- O3(ads) on clean Al(111), intact molecule, surface coverage 0.91 nm^-2: r2SCAN+rVV10 (remark: a lower site may have been missed; at best metastable, as a reacted form is lower in r2SCAN+rVV10) work function shift upon adsorption 0.46 eV
- MoO2Cl2 adsorbed on bare Ti(0001), coverage 0.84 per nm², intact: r2SCAN+rVV10 (remark: partly dissociated, with a bond stretched by over 18%; the slab's magnetism is unchecked; the slab's magnetism is probably much exaggerated) work function shift upon adsorption -0.25 eV, absolute Hirshfeld spin moment of the adsorbate 0.22 Bohr magnetons